Relaxed structures from a DFT study of the reaction O-H* + SiMeCl3 → O-SiMeCl2* + HCl (first ligand exchange) on hydroxylated monoclinic HfO2(-111), with 2.3 terminal OH and 2.3 bridging OH per nm²

They can include metastable forms, forms that only their symmetry keeps from distorting, and reference structures, such as a clean host or a free molecule. Many lattices were held, and may come from another functional. Learned potentials proposed many of the starting structures, and made any amorphous part.

A slab (1 C, 3 Cl, 15 H, 36 Hf, 78 O and 1 Si atoms), relaxed in r2SCAN+rVV10 with the first 45 atoms held:
134
Lattice="11.8704 0 0 -4.9449 11.0328 0 0 0 27.5" pbc="T T F"
H 5.751 0.775 6.004
H 0.148 4.439 6
H 6.411 8.122 6.001
O 6.536 0.742 6.556
O 0.933 4.409 6.553
O 7.196 8.091 6.554
H 7.313 2.317 6.789
H 1.708 5.995 6.787
H -3.897 9.674 6.787
O 7.827 3.063 7.194
O 2.221 6.74 7.193
O -3.384 10.418 7.194
O 10.59 0.437 7.717
O 4.985 4.115 7.717
O -0.62 7.793 7.717
O 4.18 0.523 7.891
O -1.425 4.201 7.891
O 4.84 7.878 7.891
O 1.743 1.992 8.309
Hf 9.5 2.307 8.263
O 8.008 5.67 8.308
Hf 3.895 5.984 8.263
O 2.403 9.348 8.307
Hf -1.71 9.662 8.263
Hf 6.26 0.164 8.485
O 8.253 0.694 8.528
Hf 3.756 2.563 8.468
Hf 0.655 3.841 8.484
O 2.648 4.372 8.528
Hf -1.849 6.241 8.467
Hf 6.92 7.519 8.484
O -2.957 8.05 8.527
Hf 4.416 9.918 8.467
Hf 0.508 0.409 8.787
Hf 6.774 4.087 8.787
Hf 1.168 7.764 8.787
O 5.817 2.115 9.188
O 0.213 5.793 9.187
O 6.478 9.47 9.187
O -0.555 2.245 9.378
O 5.71 5.923 9.378
O 0.105 9.6 9.378
O 8.502 3.201 9.728
O 2.897 6.879 9.728
O -2.708 10.556 9.728
O 3.703 2.77 10.433
O -1.901 6.451 10.432
O 4.36 10.127 10.44
O 6.618 0.144 10.794
O 1.009 3.832 10.776
O 7.269 7.526 10.795
O 0.208 0.296 10.944
O 6.468 3.977 10.942
O 0.863 7.654 10.938
Hf 5.499 1.98 11.292
Hf -0.11 5.655 11.29
Hf 6.131 9.346 11.309
Hf -0.268 2.283 11.537
Hf 0.391 9.634 11.545
O 4.227 0.414 11.599
O -1.386 4.093 11.587
Hf 5.992 5.97 11.558
O 4.875 7.767 11.596
O 9.632 1.676 11.692
Hf 8.512 3.49 11.743
O 4.024 5.362 11.688
O -1.597 9.042 11.669
Hf -2.69 10.865 11.741
Hf 2.905 7.169 11.761
Hf 8.375 0.104 12.011
Hf 2.756 3.799 11.978
Hf -2.846 7.469 11.972
O 1.775 1.807 12.337
O 8.028 5.483 12.32
O 2.413 9.145 12.362
O 7.242 1.943 12.505
O 1.627 5.626 12.502
O -3.977 9.313 12.538
O 4.542 2.998 12.838
O -1.062 6.678 12.844
O 5.192 10.307 12.885
O -0.254 2.603 13.55
O 5.999 6.28 13.599
O 0.335 9.864 13.584
O 8.807 3.543 13.887
O 3.203 7.18 13.932
O -2.376 10.891 13.89
O 2.436 3.673 14.076
O -3.176 7.351 14.072
O 3.068 11.009 14.098
Hf 1.471 1.711 14.484
Hf 7.748 5.348 14.456
Hf 2.115 9.03 14.502
O 5.579 1.384 14.738
O -0.011 5.092 14.747
Hf -3.638 9.331 14.683
O 0.244 0.121 14.823
Hf 7.586 1.931 14.78
Hf 4.49 3.213 14.802
Hf 1.986 5.611 14.806
Hf -1.121 6.887 14.81
O 6.504 3.751 14.936
O 6.294 8.762 14.916
Hf 5.128 10.587 14.907
Hf -1.261 3.485 15.02
O 0.883 7.455 15.011
Hf -0.604 10.835 15.049
Hf 5.002 7.15 15.128
O 9.65 1.611 15.339
O 4.061 5.241 15.424
O -2.345 5.337 15.55
O -1.666 8.93 15.476
O 3.89 8.993 15.511
O 3.253 1.664 15.568
O 6.744 6.269 16.022
O 0.414 2.713 16.071
O 1.062 10.067 16.094
H 0.93 3.455 16.492
H 1.588 10.82 16.487
O 7.316 1.316 16.703
O 1.7 5.004 16.728
H 7.077 6.281 16.934
O -3.815 9.259 16.974
H -2.957 8.824 17.143
H 8.103 1.233 17.252
H 2.49 4.968 17.276
Cl 5.716 10.731 17.515
Cl 5.175 7.746 18.026
Si 6.962 8.917 18.239
Cl 8.14 7.076 18.7
H -4.564 10.799 19.787
C 7.199 9.718 19.893
H -3.811 9.299 20.412
H 6.306 9.53 20.497

A slab (1 C, 3 Cl, 15 H, 36 Hf, 78 O and 1 Si atoms), relaxed in r2SCAN+rVV10 with the first 45 atoms held:
134
Lattice="11.8704 0 0 -4.9449 11.0328 0 0 0 27.5" pbc="T T F"
H 5.751 0.775 6.004
H 0.148 4.439 6
H 6.411 8.122 6.001
O 6.536 0.742 6.556
O 0.933 4.409 6.553
O 7.196 8.091 6.554
H 7.313 2.317 6.789
H 1.708 5.995 6.787
H -3.897 9.674 6.787
O 7.827 3.063 7.194
O 2.221 6.74 7.193
O -3.384 10.418 7.194
O 10.59 0.437 7.717
O 4.985 4.115 7.717
O -0.62 7.793 7.717
O 4.18 0.523 7.891
O -1.425 4.201 7.891
O 4.84 7.878 7.891
O 1.743 1.992 8.309
Hf 9.5 2.307 8.263
O 8.008 5.67 8.308
Hf 3.895 5.984 8.263
O 2.403 9.348 8.307
Hf -1.71 9.662 8.263
Hf 6.26 0.164 8.485
O 8.253 0.694 8.528
Hf 3.756 2.563 8.468
Hf 0.655 3.841 8.484
O 2.648 4.372 8.528
Hf -1.849 6.241 8.467
Hf 6.92 7.519 8.484
O -2.957 8.05 8.527
Hf 4.416 9.918 8.467
Hf 0.508 0.409 8.787
Hf 6.774 4.087 8.787
Hf 1.168 7.764 8.787
O 5.817 2.115 9.188
O 0.213 5.793 9.187
O 6.478 9.47 9.187
O -0.555 2.245 9.378
O 5.71 5.923 9.378
O 0.105 9.6 9.378
O 8.502 3.201 9.728
O 2.897 6.879 9.728
O -2.708 10.556 9.728
O 3.7 2.767 10.435
O -1.904 6.446 10.434
O 4.362 10.125 10.437
O 6.614 0.151 10.786
O 1.007 3.828 10.783
O 7.269 7.51 10.785
O 0.206 0.298 10.94
O 6.471 3.976 10.94
O 0.866 7.653 10.937
Hf 5.492 1.979 11.293
Hf -0.113 5.657 11.291
Hf 6.148 9.337 11.3
Hf -0.267 2.279 11.541
Hf 0.391 9.635 11.536
O 4.223 0.414 11.613
O -1.38 4.092 11.613
Hf 5.995 5.96 11.552
O 4.883 7.768 11.612
O 9.626 1.684 11.679
Hf 8.511 3.498 11.748
O 4.019 5.358 11.677
O -1.589 9.041 11.673
Hf 2.909 7.168 11.753
Hf -2.702 10.85 11.752
Hf 8.367 0.116 11.991
Hf 2.754 3.794 11.985
Hf -2.853 7.476 11.981
O 8.03 5.481 12.341
O 2.427 9.148 12.348
O 1.769 1.797 12.352
O 7.238 1.95 12.505
O 1.632 5.626 12.504
O -3.979 9.305 12.512
O 4.547 3.006 12.841
O -1.055 6.689 12.837
O 5.207 10.353 12.861
O -0.271 2.544 13.57
O 5.978 6.223 13.586
O 0.374 9.892 13.565
O 8.801 3.536 13.906
O 3.202 7.195 13.924
O -2.416 10.883 13.918
O 2.425 3.658 14.084
O -3.176 7.34 14.076
O 3.08 11.015 14.082
Hf 1.464 1.684 14.506
Hf 7.735 5.364 14.491
Hf 2.12 9.036 14.486
O 5.591 1.394 14.741
O -0.006 5.078 14.731
Hf 7.588 1.937 14.778
Hf 4.491 3.21 14.806
Hf 1.987 5.607 14.796
Hf -1.112 6.892 14.8
O 6.242 8.752 14.792
Hf -3.629 9.282 14.802
Hf 5.139 10.57 14.842
O 0.24 0.097 15
Hf -1.263 3.48 15.023
O 6.506 3.769 14.99
O 0.901 7.454 15.003
Hf -0.609 10.826 15.024
Hf 4.999 7.144 15.084
O 9.655 1.592 15.377
O 4.058 5.234 15.409
O -1.548 8.93 15.399
O 3.259 1.661 15.57
O -2.335 5.342 15.558
O 3.885 9.019 15.554
O 0.409 2.72 16.095
O 6.738 6.367 16.064
O 1.077 10.084 16.085
H 1.596 10.867 16.435
H 0.926 3.471 16.495
H 7.243 7.114 16.486
O 7.324 1.306 16.711
O 1.696 5.035 16.732
O -3.874 8.662 16.732
H 8.151 1.238 17.199
H -3.056 8.614 17.237
H 2.497 4.998 17.264
Cl 5.46 10.605 17.832
H 2.139 9.395 17.946
Cl 4.734 7.299 18.072
Si 4.391 9.176 18.863
C 2.599 9.52 18.929
H 2.415 10.54 19.277
H 2.135 8.819 19.629
Cl 5.218 9.136 20.722

A slab (1 C, 3 Cl, 15 H, 36 Hf, 78 O and 1 Si atoms), relaxed in r2SCAN+rVV10 with the first 45 atoms held:
134
Lattice="11.8704 0 0 -4.9449 11.0328 0 0 0 27.5" pbc="T T F"
H 5.751 0.775 6.004
H 0.148 4.439 6
H 6.411 8.122 6.001
O 6.536 0.742 6.556
O 0.933 4.409 6.553
O 7.196 8.091 6.554
H 7.313 2.317 6.789
H 1.708 5.995 6.787
H -3.897 9.674 6.787
O 7.827 3.063 7.194
O 2.221 6.74 7.193
O -3.384 10.418 7.194
O 10.59 0.437 7.717
O 4.985 4.115 7.717
O -0.62 7.793 7.717
O 4.18 0.523 7.891
O -1.425 4.201 7.891
O 4.84 7.878 7.891
O 1.743 1.992 8.309
Hf 9.5 2.307 8.263
O 8.008 5.67 8.308
Hf 3.895 5.984 8.263
O 2.403 9.348 8.307
Hf -1.71 9.662 8.263
Hf 6.26 0.164 8.485
O 8.253 0.694 8.528
Hf 3.756 2.563 8.468
Hf 0.655 3.841 8.484
O 2.648 4.372 8.528
Hf -1.849 6.241 8.467
Hf 6.92 7.519 8.484
O -2.957 8.05 8.527
Hf 4.416 9.918 8.467
Hf 0.508 0.409 8.787
Hf 6.774 4.087 8.787
Hf 1.168 7.764 8.787
O 5.817 2.115 9.188
O 0.213 5.793 9.187
O 6.478 9.47 9.187
O -0.555 2.245 9.378
O 5.71 5.923 9.378
O 0.105 9.6 9.378
O 8.502 3.201 9.728
O 2.897 6.879 9.728
O -2.708 10.556 9.728
O 3.703 2.77 10.433
O -1.901 6.451 10.432
O 4.361 10.128 10.439
O 6.618 0.144 10.793
O 1.009 3.832 10.776
O 7.269 7.526 10.795
O 0.208 0.295 10.944
O 6.468 3.976 10.942
O 0.863 7.654 10.937
Hf 5.499 1.98 11.293
Hf -0.11 5.655 11.29
Hf 6.132 9.346 11.308
Hf -0.268 2.283 11.537
Hf 0.391 9.634 11.545
O 4.227 0.414 11.598
O -1.386 4.092 11.586
Hf 5.992 5.97 11.558
O 4.875 7.767 11.596
O 9.632 1.675 11.689
Hf 8.512 3.489 11.743
O 4.024 5.362 11.688
O -1.597 9.042 11.668
Hf -2.69 10.865 11.741
Hf 2.905 7.169 11.76
Hf 8.374 0.105 12.01
Hf 2.756 3.799 11.978
Hf -2.846 7.469 11.972
O 1.775 1.807 12.336
O 8.028 5.482 12.32
O 2.413 9.145 12.361
O 7.242 1.943 12.504
O 1.628 5.626 12.501
O -3.976 9.313 12.539
O 4.542 2.998 12.838
O -1.062 6.68 12.844
O 5.193 10.309 12.883
O -0.254 2.6 13.551
O 5.999 6.279 13.599
O 0.336 9.864 13.584
O 8.807 3.542 13.888
O 3.203 7.18 13.932
O -2.376 10.892 13.891
O 2.436 3.672 14.076
O -3.177 7.35 14.073
O 3.069 11.009 14.097
Hf 1.472 1.711 14.484
Hf 7.749 5.348 14.456
Hf 2.115 9.03 14.501
O 5.58 1.383 14.736
O -0.012 5.091 14.743
Hf -3.638 9.331 14.686
O 0.245 0.121 14.822
Hf 7.586 1.93 14.781
Hf 4.491 3.213 14.803
Hf 1.986 5.611 14.806
Hf -1.121 6.887 14.81
O 6.505 3.751 14.936
O 6.293 8.761 14.914
Hf 5.129 10.586 14.903
Hf -1.261 3.484 15.02
O 0.883 7.455 15.008
Hf -0.604 10.835 15.049
Hf 5.002 7.149 15.126
O 9.651 1.609 15.34
O 4.061 5.24 15.422
O -2.344 5.336 15.549
O -1.668 8.93 15.474
O 3.891 8.994 15.511
O 3.255 1.663 15.568
O 6.745 6.27 16.022
O 0.415 2.713 16.071
O 1.062 10.065 16.094
H 0.93 3.456 16.492
H 1.587 10.816 16.491
O 7.317 1.315 16.704
O 1.696 5.008 16.727
H 7.084 6.288 16.931
O -3.83 9.26 16.984
H -2.983 8.808 17.162
H 8.102 1.238 17.258
H 2.48 4.972 17.284
Cl 5.73 10.738 17.513
Cl 5.164 7.737 18.026
Si 6.935 8.915 18.242
Cl 8.161 7.088 18.69
C 7.141 9.664 19.924
H -3.805 10.252 19.917
H 6.317 10.332 20.173
H 7.241 8.885 20.679

A slab (1 C, 3 Cl, 15 H, 36 Hf, 78 O and 1 Si atoms), relaxed in r2SCAN+rVV10 with the first 45 atoms held:
134
Lattice="11.8704 0 0 -4.9449 11.0328 0 0 0 27.5" pbc="T T F"
H 5.751 0.775 6.004
H 0.148 4.439 6
H 6.411 8.122 6.001
O 6.536 0.742 6.556
O 0.933 4.409 6.553
O 7.196 8.091 6.554
H 7.313 2.317 6.789
H 1.708 5.995 6.787
H -3.897 9.674 6.787
O 7.827 3.063 7.194
O 2.221 6.74 7.193
O -3.384 10.418 7.194
O 10.59 0.437 7.717
O 4.985 4.115 7.717
O -0.62 7.793 7.717
O 4.18 0.523 7.891
O -1.425 4.201 7.891
O 4.84 7.878 7.891
O 1.743 1.992 8.309
Hf 9.5 2.307 8.263
O 8.008 5.67 8.308
Hf 3.895 5.984 8.263
O 2.403 9.348 8.307
Hf -1.71 9.662 8.263
Hf 6.26 0.164 8.485
O 8.253 0.694 8.528
Hf 3.756 2.563 8.468
Hf 0.655 3.841 8.484
O 2.648 4.372 8.528
Hf -1.849 6.241 8.467
Hf 6.92 7.519 8.484
O -2.957 8.05 8.527
Hf 4.416 9.918 8.467
Hf 0.508 0.409 8.787
Hf 6.774 4.087 8.787
Hf 1.168 7.764 8.787
O 5.817 2.115 9.188
O 0.213 5.793 9.187
O 6.478 9.47 9.187
O -0.555 2.245 9.378
O 5.71 5.923 9.378
O 0.105 9.6 9.378
O 8.502 3.201 9.728
O 2.897 6.879 9.728
O -2.708 10.556 9.728
O 3.689 2.74 10.433
O -1.907 6.453 10.445
O 4.355 10.113 10.427
O 6.591 0.142 10.778
O 1.008 3.806 10.79
O 7.287 7.506 10.799
O 0.212 0.291 10.933
O 6.485 3.99 10.939
O 0.864 7.659 10.939
Hf 5.487 1.974 11.288
Hf -0.122 5.661 11.309
Hf 6.154 9.331 11.293
Hf -0.268 2.265 11.533
Hf 6.002 5.969 11.533
O 9.62 1.688 11.643
O -1.377 4.083 11.609
O 4.882 7.773 11.602
Hf 0.385 9.629 11.586
O 4.23 0.405 11.681
Hf 8.515 3.499 11.745
O 4.019 5.368 11.656
Hf 2.899 7.177 11.74
O -1.585 9.024 11.657
Hf -2.689 10.817 11.754
Hf 8.355 0.128 11.952
Hf 2.757 3.808 11.968
Hf -2.818 7.462 12.032
O 2.407 9.168 12.348
O 1.791 1.74 12.381
O 8.059 5.491 12.384
O 7.228 1.945 12.479
O 1.636 5.635 12.479
O -3.968 9.305 12.51
O 4.563 3.041 12.811
O 5.196 10.394 12.809
O -1.045 6.656 12.879
O -0.276 2.515 13.554
O 6.002 6.23 13.555
O 0.289 9.784 13.653
O 8.793 3.465 13.875
O 3.201 7.212 13.89
O 2.405 3.671 14.04
O -2.382 10.742 14.069
O 3.08 11.02 14.051
O -3.057 7.424 14.186
Hf 1.467 1.667 14.491
Hf 7.712 5.34 14.496
Hf 2.106 9.024 14.478
O 6.199 8.752 14.572
O 5.597 1.414 14.701
O 0.001 5.022 14.737
Hf 7.598 1.928 14.776
Hf 4.49 3.264 14.763
Hf 2.012 5.594 14.795
Hf -3.77 9.296 14.82
Hf 5.096 10.577 14.774
Hf -1.07 6.773 14.919
O 0.18 0.113 14.952
Hf -1.272 3.425 15.01
O 6.522 3.771 14.986
Hf 4.981 7.15 15.008
O 0.934 7.406 15.003
Hf -0.558 10.942 15.151
O 4.093 5.249 15.294
O 9.652 1.558 15.398
O 3.267 1.756 15.453
O 9.493 5.217 15.474
O 3.93 9.01 15.553
O -1.301 8.773 16.011
O 1.216 10.125 16.016
O 0.436 2.692 16.075
O 6.675 6.408 16.059
H 0.988 3.403 16.479
H 7.16 7.151 16.502
H 1.713 10.856 16.479
O 7.311 1.366 16.713
O 1.884 5.097 16.729
O 7.749 8.794 16.701
H 8.08 1.373 17.291
H 1.142 5.429 17.252
Cl -0.85 6.422 17.571
Si -0.884 8.744 17.633
H -3.678 8.902 17.553
Cl 3.786 0.013 17.651
H 1.513 8.208 17.808
C 0.793 8.733 18.438
H 1.16 9.736 18.651
Cl -2.34 8.623 19.15
H 0.686 8.174 19.372

A slab (1 C, 3 Cl, 15 H, 36 Hf, 78 O and 1 Si atoms), relaxed in r2SCAN+rVV10 with the first 45 atoms held:
134
Lattice="11.8704 0 0 -4.9449 11.0328 0 0 0 27.5" pbc="T T F"
H 5.751 0.775 6.004
H 0.148 4.439 6
H 6.411 8.122 6.001
O 6.536 0.742 6.556
O 0.933 4.409 6.553
O 7.196 8.091 6.554
H 7.313 2.317 6.789
H 1.708 5.995 6.787
H -3.897 9.674 6.787
O 7.827 3.063 7.194
O 2.221 6.74 7.193
O -3.384 10.418 7.194
O 10.59 0.437 7.717
O 4.985 4.115 7.717
O -0.62 7.793 7.717
O 4.18 0.523 7.891
O -1.425 4.201 7.891
O 4.84 7.878 7.891
O 1.743 1.992 8.309
Hf 9.5 2.307 8.263
O 8.008 5.67 8.308
Hf 3.895 5.984 8.263
O 2.403 9.348 8.307
Hf -1.71 9.662 8.263
Hf 6.26 0.164 8.485
O 8.253 0.694 8.528
Hf 3.756 2.563 8.468
Hf 0.655 3.841 8.484
O 2.648 4.372 8.528
Hf -1.849 6.241 8.467
Hf 6.92 7.519 8.484
O -2.957 8.05 8.527
Hf 4.416 9.918 8.467
Hf 0.508 0.409 8.787
Hf 6.774 4.087 8.787
Hf 1.168 7.764 8.787
O 5.817 2.115 9.188
O 0.213 5.793 9.187
O 6.478 9.47 9.187
O -0.555 2.245 9.378
O 5.71 5.923 9.378
O 0.105 9.6 9.378
O 8.502 3.201 9.728
O 2.897 6.879 9.728
O -2.708 10.556 9.728
O 3.688 2.731 10.43
O -1.907 6.457 10.445
O 4.355 10.114 10.428
O 6.593 0.14 10.78
O 1.005 3.81 10.785
O 7.287 7.506 10.802
O 0.21 0.291 10.934
O 6.487 3.991 10.939
O 0.864 7.659 10.94
Hf 5.491 1.97 11.285
Hf -0.125 5.662 11.308
Hf 6.153 9.332 11.293
Hf -0.27 2.267 11.532
Hf 6.003 5.969 11.534
O -1.382 4.086 11.603
O 4.017 5.366 11.644
O 4.884 7.771 11.608
Hf 0.384 9.629 11.592
O 4.232 0.405 11.684
O 9.619 1.689 11.65
Hf 8.512 3.5 11.749
Hf 2.9 7.174 11.736
O -1.584 9.026 11.66
Hf -2.689 10.82 11.756
Hf 8.354 0.13 11.959
Hf 2.756 3.806 11.952
Hf -2.816 7.463 12.034
O 2.411 9.162 12.346
O 1.787 1.742 12.378
O 8.056 5.498 12.389
O 7.227 1.945 12.48
O 1.633 5.635 12.481
O -3.967 9.306 12.51
O 4.569 3.046 12.799
O 5.191 10.389 12.81
O -1.043 6.656 12.882
O -0.272 2.542 13.547
O 5.982 6.198 13.563
O 0.295 9.782 13.661
O 8.777 3.479 13.884
O 3.203 7.189 13.884
O 2.419 3.683 14.016
O -2.378 10.747 14.071
O 3.068 11.013 14.056
O -3.048 7.427 14.192
Hf 1.453 1.677 14.494
Hf 7.714 5.338 14.503
Hf 2.113 9.014 14.467
O 6.204 8.743 14.574
O 5.587 1.427 14.711
Hf 4.485 3.27 14.745
O -0.002 5.026 14.74
Hf 7.6 1.929 14.794
Hf 1.995 5.586 14.781
Hf -3.768 9.301 14.815
Hf 5.092 10.573 14.775
O 0.179 0.11 14.94
Hf -1.067 6.774 14.924
Hf -1.279 3.417 15.022
O 6.508 3.778 14.997
Hf 4.982 7.148 15.01
O 0.939 7.404 15.019
Hf -0.562 10.946 15.166
O 9.658 1.538 15.334
O 3.257 1.774 15.442
O 4.063 5.264 15.377
O 9.499 5.22 15.482
O 3.929 8.992 15.549
O -1.27 8.844 16.023
O 1.258 10.129 16.004
O 0.415 2.685 16.064
O 6.675 6.411 16.065
H 0.943 3.438 16.468
H 7.165 7.156 16.5
H 1.786 10.792 16.498
O 1.762 4.881 16.674
O 7.775 8.78 16.696
O 7.422 1.53 16.761
H 2.541 4.829 17.235
H 6.65 1.768 17.284
H -3.642 8.904 17.541
Cl -0.882 6.494 17.569
Si -0.834 8.709 17.634
Cl 3.966 0.14 17.668
H 1.557 8.195 17.804
C 0.844 8.732 18.433
H 1.22 9.73 18.645
Cl -2.291 8.782 19.146
H 0.736 8.175 19.369

A slab (1 C, 3 Cl, 15 H, 36 Hf, 78 O and 1 Si atoms), relaxed in r2SCAN+rVV10 with the first 45 atoms held:
134
Lattice="11.8704 0 0 -4.9449 11.0328 0 0 0 27.5" pbc="T T F"
H 5.751 0.775 6.004
H 0.148 4.439 6
H 6.411 8.122 6.001
O 6.536 0.742 6.556
O 0.933 4.409 6.553
O 7.196 8.091 6.554
H 7.313 2.317 6.789
H 1.708 5.995 6.787
H -3.897 9.674 6.787
O 7.827 3.063 7.194
O 2.221 6.74 7.193
O -3.384 10.418 7.194
O 10.59 0.437 7.717
O 4.985 4.115 7.717
O -0.62 7.793 7.717
O 4.18 0.523 7.891
O -1.425 4.201 7.891
O 4.84 7.878 7.891
O 1.743 1.992 8.309
Hf 9.5 2.307 8.263
O 8.008 5.67 8.308
Hf 3.895 5.984 8.263
O 2.403 9.348 8.307
Hf -1.71 9.662 8.263
Hf 6.26 0.164 8.485
O 8.253 0.694 8.528
Hf 3.756 2.563 8.468
Hf 0.655 3.841 8.484
O 2.648 4.372 8.528
Hf -1.849 6.241 8.467
Hf 6.92 7.519 8.484
O -2.957 8.05 8.527
Hf 4.416 9.918 8.467
Hf 0.508 0.409 8.787
Hf 6.774 4.087 8.787
Hf 1.168 7.764 8.787
O 5.817 2.116 9.188
O 0.213 5.793 9.187
O 6.478 9.47 9.187
O -0.556 2.245 9.378
O 5.71 5.923 9.378
O 0.104 9.6 9.378
O 8.502 3.201 9.728
O 2.897 6.879 9.728
O -2.708 10.556 9.728
O 3.699 2.766 10.436
O -1.905 6.445 10.434
O 4.361 10.125 10.437
O 6.614 0.15 10.785
O 1.007 3.827 10.782
O 7.269 7.51 10.785
O 0.206 0.297 10.939
O 6.471 3.976 10.94
O 0.866 7.653 10.936
Hf 5.491 1.979 11.293
Hf -0.113 5.657 11.292
Hf 6.147 9.337 11.301
Hf -0.268 2.278 11.542
Hf 0.39 9.634 11.536
O 4.222 0.413 11.613
O -1.381 4.091 11.613
Hf 5.994 5.96 11.553
O 4.882 7.767 11.612
O 9.625 1.683 11.679
Hf 8.511 3.497 11.748
O 4.019 5.358 11.677
O -1.59 9.04 11.671
Hf 2.909 7.167 11.753
Hf -2.702 10.849 11.752
Hf 8.367 0.115 11.991
Hf 2.753 3.793 11.985
Hf -2.853 7.476 11.981
O 8.03 5.48 12.341
O 2.427 9.147 12.349
O 1.769 1.796 12.352
O 7.237 1.949 12.505
O 1.631 5.626 12.503
O -3.979 9.304 12.512
O 4.547 3.005 12.842
O -1.055 6.689 12.838
O 5.207 10.352 12.862
O -0.272 2.542 13.57
O 5.978 6.223 13.587
O 0.374 9.891 13.565
O 8.8 3.535 13.906
O 3.202 7.195 13.925
O -2.417 10.881 13.918
O 2.425 3.657 14.084
O -3.177 7.339 14.077
O 3.079 11.013 14.083
Hf 1.463 1.683 14.506
Hf 7.734 5.363 14.491
Hf 2.12 9.035 14.487
O 5.591 1.393 14.742
O -0.007 5.077 14.73
Hf 7.587 1.936 14.779
Hf 4.49 3.21 14.806
Hf 1.986 5.606 14.797
Hf -1.113 6.891 14.801
O 6.241 8.751 14.793
Hf -3.63 9.281 14.803
Hf 5.138 10.569 14.844
O 0.239 0.096 14.999
Hf -1.263 3.479 15.023
O 6.506 3.768 14.991
O 0.901 7.452 15.006
Hf -0.61 10.825 15.023
Hf 4.998 7.142 15.085
O 9.655 1.591 15.376
O 4.058 5.233 15.41
O -1.548 8.93 15.399
O 3.258 1.66 15.569
O -2.335 5.34 15.558
O 3.884 9.017 15.557
O 0.408 2.719 16.094
O 6.736 6.365 16.066
O 1.076 10.083 16.085
H 1.595 10.864 16.437
H 0.925 3.47 16.494
H 7.241 7.112 16.488
O 7.325 1.306 16.713
O 1.695 5.028 16.731
O -3.873 8.663 16.734
H 8.154 1.239 17.198
H -3.056 8.616 17.239
H 2.496 4.984 17.263
Cl 5.471 10.611 17.823
H 2.143 9.366 17.935
Cl 4.751 7.307 18.087
Si 4.396 9.189 18.859
C 2.603 9.529 18.913
H 2.414 10.561 19.222
H 2.144 8.852 19.638
Cl 5.21 9.175 20.725

A slab (1 C, 3 Cl, 15 H, 36 Hf, 78 O and 1 Si atoms), relaxed in r2SCAN+rVV10 with the first 45 atoms held:
134
Lattice="11.8704 0 0 -4.9449 11.0328 0 0 0 27.5" pbc="T T F"
H 5.751 0.775 6.004
H 0.148 4.439 6
H 6.411 8.122 6.001
O 6.536 0.742 6.556
O 0.933 4.409 6.553
O 7.196 8.091 6.554
H 7.313 2.317 6.789
H 1.708 5.995 6.787
H -3.897 9.674 6.787
O 7.827 3.063 7.194
O 2.221 6.74 7.193
O -3.384 10.418 7.194
O 10.59 0.437 7.717
O 4.985 4.115 7.717
O -0.62 7.793 7.717
O 4.18 0.523 7.891
O -1.425 4.201 7.891
O 4.84 7.878 7.891
O 1.743 1.992 8.309
Hf 9.5 2.307 8.263
O 8.008 5.67 8.308
Hf 3.895 5.984 8.263
O 2.403 9.348 8.307
Hf -1.71 9.662 8.263
Hf 6.26 0.164 8.485
O 8.253 0.694 8.528
Hf 3.756 2.563 8.468
Hf 0.655 3.841 8.484
O 2.648 4.372 8.528
Hf -1.849 6.241 8.467
Hf 6.92 7.519 8.484
O -2.957 8.05 8.527
Hf 4.416 9.918 8.467
Hf 0.508 0.409 8.787
Hf 6.774 4.087 8.787
Hf 1.168 7.764 8.787
O 5.817 2.115 9.188
O 0.213 5.793 9.187
O 6.478 9.47 9.187
O -0.555 2.245 9.378
O 5.71 5.923 9.378
O 0.105 9.6 9.378
O 8.502 3.201 9.728
O 2.897 6.879 9.728
O -2.708 10.556 9.728
O 3.701 2.772 10.44
O -1.902 6.448 10.432
O 4.364 10.129 10.432
O 6.609 0.171 10.794
O 1.013 3.822 10.794
O 7.274 7.51 10.776
O 0.203 0.298 10.938
O 6.474 3.973 10.944
O 0.863 7.654 10.941
Hf 5.472 1.991 11.309
Hf -0.106 5.658 11.292
Hf 6.155 9.333 11.291
Hf -0.269 2.279 11.545
Hf 5.997 5.96 11.538
O 4.215 0.411 11.596
O -1.378 4.091 11.599
O 4.88 7.77 11.587
Hf 0.387 9.647 11.558
O 9.613 1.687 11.669
Hf 8.52 3.51 11.741
O 4.027 5.353 11.69
Hf 2.907 7.167 11.743
O -1.581 9.039 11.688
Hf -2.7 10.847 11.76
Hf 8.364 0.114 11.973
Hf 2.769 3.782 12.01
Hf -2.849 7.477 11.978
O 8.041 5.485 12.336
O 2.423 9.16 12.321
O 1.753 1.79 12.361
O 7.234 1.958 12.54
O 1.637 5.621 12.504
O -3.977 9.304 12.5
O -1.063 6.676 12.837
O 5.204 10.357 12.844
O 4.533 2.953 12.885
O -0.324 2.509 13.584
O 6.01 6.277 13.551
O 0.395 9.958 13.599
O 8.834 3.536 13.891
O 3.202 7.219 13.888
O -2.402 10.858 13.932
O 2.409 3.654 14.097
O -3.169 7.35 14.076
O 3.089 11.028 14.073
Hf 1.455 1.675 14.501
Hf 7.738 5.388 14.484
Hf 2.144 9.026 14.457
Hf 7.572 1.976 14.687
O -0.025 5.061 14.736
O 6.253 8.768 14.742
O 6.51 3.798 14.825
Hf 1.981 5.607 14.781
Hf -1.114 6.891 14.802
Hf -3.619 9.288 14.806
Hf 5.145 10.564 14.81
O 5.633 1.406 14.916
Hf 4.469 3.231 14.904
O 0.9 7.428 14.936
O 0.223 0.099 15.009
Hf -1.264 3.48 15.049
Hf 5.004 7.161 15.02
Hf -0.603 10.827 15.127
O 4.046 5.286 15.34
O -1.545 8.918 15.423
O 3.23 1.638 15.512
O 9.544 1.575 15.474
O -2.35 5.342 15.567
O 3.921 9.014 15.55
O 1.138 9.945 16.023
O 0.402 2.71 16.093
O 6.68 6.39 16.071
H 0.928 3.462 16.489
H 7.195 7.134 16.492
O 1.711 4.992 16.704
O 7.962 8.684 16.726
H 1.478 9.965 16.932
O 7.386 1.903 16.981
H 8.234 1.452 17.158
H 2.495 4.914 17.256
H -3.124 8.648 17.281
Cl 5.07 3.377 17.518
Cl 4.506 0.385 18.032
Si 6.282 1.561 18.241
Cl 2.551 10.756 18.688
C 6.536 2.283 19.928
H 7.596 2.538 20.028
H 5.936 3.172 20.109
H 6.315 1.521 20.678
